First-principles data

- bismuth trifluoride (Pnma), (010) face, slab thickness = 3.6 Å: PBE+D3 theoretical band gap 4.24 eV
- Al1 As3 Ga2 (Imm2): DFT (PBE) theoretical band gap 0.92 eV
- V1 W2, (001) thin film, parent-cubic {110} orientation, thickness of about 13 Å, with replacement of the outermost tungsten by molybdenum: DFT-LDA theoretical band gap 0.00 eV
- indium nitride (F$\bar{4}$3m), (110) face, slab thickness = 3.6 Å: HSE06 hybrid DFT theoretical band gap 1.98 eV [lab value: bulk InN (zincblende, F-43m): band gap 0.61 eV (direct)]
- Co1 I4 Ni1 (C2/m): rev-vdW-DF2 theoretical band gap 0.00 eV
- Cu4 O1 Se1 (P$\bar{4}$3m), (110) face, slab thickness = 9.9 Å: DFT (PBEsol) theoretical band gap 0.00 eV
- gallium telluride (R3m): DFT (PBE) (remark: doubtful: the gap is so narrow that the bands may be crossed or inverted) theoretical band gap 0.11 eV [lab value: GaTe (layered, C2/m): band gap 1.8 eV (0 K)]
- α-PbO (P4/nmm): HSE06@PBE theoretical band gap 2.01 eV [lab value: band gap 1.96 eV (α, direct)]
- molybdenum mononitride (I4/mmm), (101) face, slab thickness = 5.5 Å: DFT-LDA theoretical band gap 0.00 eV [lab value: bulk MoN (phase not stated): band gap 0 eV (a metal, no gap)]
- cobalt aluminide, (001) thin film, ≈12-Å-thick layer with the outermost Al substituted by Ag, indices in the ordered crystal's lattice basis: RPBE theoretical band gap 0.00 eV
- Ag1 In1 S1 Te1 (R3m): DFT (PBEsol) theoretical band gap 0.00 eV
- Mo3 S5 Se1 (Cm): HSE06@PBE theoretical band gap 1.22 eV